According to optB86b-vdW on r2SCAN geometries, V migration by the interstitial mechanism in HfB2 (P6/mmm) (remark: not checked against measurements; may not be converged with the cell's size) has a dissolution energy of V at the rate-limiting saddle point (reference: bulk vanadium) of 12.02 eV.